TiRh2Si in I4/mmm by HSE06 -> density of states within about 0.2 eV of the Fermi level 0.102 states/eV per atom
Fr2WOCl5 in I4mm, (100)-oriented surface, slab thickness = 10.7 Å by HSE06 -> calculated band gap 0.00 eV
Mg5Rh6Bi in Cmmm, (010)-oriented surface, slab thickness = 13.2 Å by PET-OMAD-S (machine-learned potential) -> surface energy 1.71 J/m²
CdHg2Zn2Se5 in I-4m2 by PET-OMat-S (machine-learned potential) -> formation energy -0.47 eV per atom
Ca4Au5In in P4/mmm, (110) surface, 5.0 Å film by r2SCAN+SOC (remark: doubtful: it includes the strain energy of another functional's geometry) -> surface energy 0.62 J/m²
Sc2Se in I4/mmm by r2SCAN+SOC -> density of states within about 0.4 eV of the Fermi level 0.738 states/eV per atom
Au8Cu4Bi in C2/m, neutral Au vacancy (site 1 of 4), 26-atom cell by PBEsol -> density of states within about 0.4 eV of the Fermi level 0.356 states/eV per atom
Cd2HgS2Se in Imm2, (010)-oriented surface, slab thickness = 8.4 Å by r2SCAN -> ionization potential 5.84 eV
SrCaPdGa in Amm2 by PBEsol -> volume 26.6 Å³ per atom
MgHgSe2 in Pna21 by PBEsol -> formation energy -0.70 eV per atom
RuCu5 in Pm by PBEsol -> bulk modulus 191 GPa
MgCd3Hg3S7 in Cm, Au substituting for Hg (site 3 of 3), 16.7% Au by PBEsol+D3(BJ) (remark: doubtful: the result may owe much to the strain of another method's geometry) -> calculated widest gap near the Fermi level 0.428 eV
Ba4GaO in Pmn21, (100)-oriented surface, slab thickness = 10.6 Å by vdW-DF3-opt2 -> work function 2.23 eV
Ga6Al2P3As5 in Pm, neutral arsenic vacancy (VAs) (site 1 of 5), cell size N_atoms = 32 by PBEsol (remark: doubtful) -> net spin moment of the cell 0.183 μB, largest spin moment on one atom 0.020 μB
ilmenite CdSnO3 in R-3, vanadium on the tin site, 1-in-8 replacement by PBEsol -> substitution energy -1.59 eV
CuInSiSe4 in I-4, neutral Si vacancy, 35-atom cell by HSE06 -> calculated widest gap near the Fermi level 1.858 eV, calculated gap between filled and empty levels 1.858 eV